With r²SCAN+rVV10 with HSE06 band edges, we obtain for the Ir$_{Al}$ defect in Al$_{2}$SbAs in P-4m2, #115 (alloy with an ordered atomic arrangement) (remark: such peaks were too low in GaN) a luminescence peak if a centre of charge +1 captures an electron radiatively of 0.72 eV. With r²SCAN+rVV10 with HSE06 band edges, we obtain for the W$_{Bi}$ defect in rhombohedral Bi$_{2}$Te$_{3}$ (remark: a charge may not be stable; such peaks were too low in GaN; this method missed its lab check on levels) a luminescence peak if a centre of charge +1 captures an electron radiatively of 0.48 eV. Calculations on the Pd$_{Mg}$ defect in MgZnO$_{2}$ in Pmc2$_{1}$, #26 (alloy with an ordered atomic arrangement) with r²SCAN with HSE06 band edges (remark: such peaks were too low in GaN) yield a luminescence peak if a centre of charge +1 captures an electron radiatively of 1.23 eV. With r²SCAN with HSE06 band edges, we obtain for the Ir$_{Zn}$ defect in zinc-blende ZnS (remark: such peaks were too low in GaN) a luminescence peak if a centre of charge +1 captures an electron radiatively of 2.01 eV. Calculations on I on P's site in zinc-blende GaP in F-43m with r²SCAN with HSE06 band edges (remark: a charge may not be stable; such peaks were too low in GaN) yield a PL peak position for radiative hole capture by the +1 charge state of 1.29 eV.